Computed values

[HSE06] quartz (O2Si) (P3_221), hydrogen–tin complex (H(i)–Sn(Si)), charge 0, spin 1/2, about C1 symmetry, nucleus: H with 1 O at 0.97 Å, part of the defect, 2.72 Å from the atom with the most spin: eigenvalue of A(¹H) closest to zero = -0.79 MHz, ¹H A-tensor principal component of second-largest magnitude = -1.93 MHz, ¹H principal hyperfine coupling constant (largest in magnitude) = 3.48 MHz
[HSE06] α-Al2O3 (R-3c), Si on Al's site next to interstitial H, charge -1, spin 1/2, about C3 symmetry, nucleus: H with 1 Si at 1.41 Å and 1 Al at 1.77 Å, part of the defect, 1.41 Å from the atom with the most spin: eigenvalue of A(¹H) closest to zero = 7.95 MHz, ¹H A-tensor principal component of second-largest magnitude = 7.95 MHz, ¹H principal hyperfine coupling constant (largest in magnitude) = 21.7 MHz
[HSE06] sinoite (N2OSi2), hydrogen–vacancy complex (H(i)–V(Si)), charge -2, spin 1/2, about C1 symmetry, nucleus: H with 1 O at 1.01 Å, part of the defect, 2.55 Å from the atom with the most spin: eigenvalue of A(¹H) closest to zero = -3.17 MHz, ¹H A-tensor principal component of second-largest magnitude = -4.18 MHz, ¹H principal hyperfine coupling constant (largest in magnitude) = 7.59 MHz
[HSE06] wurtzite GaN (P63mc), Fe on Ga's site next to interstitial H, charge +1, spin 5/2, about C3v symmetry, nucleus: H with 1 N at 1.01 Å and 1 Fe at 2.04 Å, part of the defect, 2.04 Å from the atom with the most spin: eigenvalue of A(¹H) closest to zero = -11.0 MHz, ¹H A-tensor principal component of second-largest magnitude = -11.0 MHz, ¹H principal hyperfine coupling constant (largest in magnitude) = 15.4 MHz